DFT (PBEsol) gives Al5PSb4 (R3m) an average volume per atom of 27.4 A^3/atom.